{"compound": "FeCo4Pt6Cu", "space_group": "Pmm2", "method": "HISS", "remark": "doubtful: the cell isn't fully relaxed", "theoretical band gap [eV]": 0.0}
{"compound": "Hf2NiTi (110)", "space_group": "No. 123", "system": "t_film = 6.6 Å", "method": "HSE06", "remark": "doubtful: it includes the strain energy of another functional's geometry", "surface energy [J/m²]": 1.8}